First-principles data

Calculations on Zr8Pd3In intermetallic in P4/mmm, #123 with r²SCAN yield a mean Bader charge (Pd) of -1.56 e and a mean Bader charge (In) of -1.05 e.
Calculations on indium chromium fluoride (InCrF3) in P-1, #2 with r2SCAN+U+rVV10 yield a mean Bader charge (In) of 0.78 e, a mean Bader charge (Cr) of 1.58 e and a mean Bader charge (F) of -0.79 e.
Calculations on AmTiSbO6 in P312, #149 with r²SCAN yield a mean Bader charge (Am) of 2.25 e, a mean Bader charge (Ti) of 2.35 e, a mean Bader charge (Sb) of 3.07 e and a mean Bader charge (O) of -1.28 e.
With r²SCAN, we obtain for YMg3Cu intermetallic in I4mm, #107 a mean Bader charge (Y) of 1.51 e, a mean Bader charge (Mg) of 0.55 e and a mean Bader charge (Cu) of -3.16 e.
Calculations on nickel zinc boride (Ni12ZnB5) in Immm, #71 with r²SCAN yield a mean Bader charge (Ni) of 0.06 e, a mean Bader charge (Zn) of 0.19 e and a mean Bader charge (B) of -0.18 e.
With r²SCAN, we obtain for YScIr in P-62m a mean Bader charge (Y) of 1.58 e, a mean Bader charge (Sc) of 1.40 e and a mean Bader charge (Ir) of -2.98 e.
Calculations on barium silver vanadium telluride (BaAgVTe3) in P2_1/m, #11 with r2SCAN+rVV10 yield a mean Bader charge (Ag) of 0.06 e, a mean Bader charge (Ba) of 1.38 e, a mean Bader charge (V) of 1.20 e and a mean Bader charge (Te) of -0.88 e.
With r²SCAN, we obtain for Ba2GeO4 in P21/m a mean Bader charge (Ba) of 1.60 e, a mean Bader charge (Ge) of 2.32 e and a mean Bader charge (O) of -1.38 e.
Calculations on AgSbTe in C2/m with r2SCAN+rVV10 yield a mean Bader charge (Ag) of 0.00 e, a mean Bader charge (Sb) of 0.27 e and a mean Bader charge (Te) of -0.26 e.
Calculations on Zr(HPO3)2 in P-3, #147 with r2SCAN+rVV10 yield a mean Bader charge (Zr) of 2.84 e, a mean Bader charge (H) of -0.57 e, a mean Bader charge (P) of 3.70 e and a mean Bader charge (O) of -1.52 e.
With r²SCAN, we obtain for Ag5Zn2Ga5 intermetallic in C2/m, #12 a mean Bader charge (Ag) of -0.22 e, a mean Bader charge (Zn) of 0.19 e and a mean Bader charge (Ga) of 0.14 e.
Calculations on Sc11Zn4In9 intermetallic in Cmmm, #65 with r²SCAN yield a mean Bader charge (Sc) of 1.35 e, a mean Bader charge (Zn) of -1.22 e and a mean Bader charge (In) of -1.11 e.